Computed values

In4Te3 (010) [Pnnm] (top layer Te, then In, In and Te, from the bulk band edges) was studied in HSE06, where its ionization potential equals 4.54 eV.